DFT results

[r²SCAN+rVV10] Ti-substituted Hf0.5Zr0.5O2 with the tetragonal P42/nmc structure and an Ti cation fraction of 6.25%, Hf15Zr15Ti2O64 SQS supercell, one configuration, matched to the polar phase's (111) plane at +3% biaxial strain, own lowest-energy orientation (remark: the tetragonal cell is distorted, and is tetragonal only on average): effective coordination number (ECN) of Ti = 5.1, average first-shell bond length of Ti = 1.940 Å, effective coordination number (ECN) of Hf = 6.3, average first-shell bond length of Hf = 2.113 Å, effective coordination number (ECN) of Zr = 6.4, average first-shell bond length of Zr = 2.147 Å
[r²SCAN+rVV10] Al-doped rutile TiO2 with 2 Al replacing Ti and 1 O vacancy per 16 formula units, film orientation: (110), biaxial strain: +2%, space group: Cm, configuration: lowest in energy found (remark: not checked against measurements; the rutile cell can't hold a distortion that may lower it; for one orientation of the dopants): ECN of Ti = 5.4, maximum displacement of titanium atoms from their ideal sites = 0.38 Å, maximum displacement of oxygen atoms from their ideal sites = 0.18 Å
[r²SCAN+rVV10] Ti-substituted HfO2 with the tetragonal P42/nmc structure and an Ti cation fraction of 6.25%, Hf30Ti2O64 SQS supercell, one configuration, matched to the polar phase's (111) plane at +3% biaxial strain, own lowest-energy orientation (remark: the tetragonal cell is distorted, and is tetragonal only on average): effective coordination number (ECN) of Ti = 4.9, average first-shell bond length of Ti = 1.926 Å, effective coordination number (ECN) of Hf = 6.4, average first-shell bond length of Hf = 2.125 Å, effective coordination number (ECN) of O = 3.1, average first-shell bond length of O = 2.110 Å
[r²SCAN+rVV10] Ti-substituted ZrO2 with the tetragonal P42/nmc structure and an Ti cation fraction of 6.25%, Zr30Ti2O64 SQS supercell, one configuration, matched to the polar phase's (001) plane at +1% biaxial strain, own lowest-energy orientation (remark: the tetragonal cell is distorted, and is tetragonal only on average): effective coordination number (ECN) of Ti = 4.4, average first-shell bond length of Ti = 1.898 Å, effective coordination number (ECN) of Zr = 6.2, average first-shell bond length of Zr = 2.136 Å, effective coordination number (ECN) of O = 3.0, average first-shell bond length of O = 2.118 Å